- diamond cubic Si in Fd-3m, interstitial Au, charge 0, spin 1/2, about Td symmetry, nucleus: Au with 10 Si at 2.49 to 2.79 Å, part of the defect and with the most spin: r2SCAN on HSE06 geometries (remark: this charge is never the stable one; probably depends on the cell's size) site spin magnetisation (Voronoi-cell integration) 0.119 electrons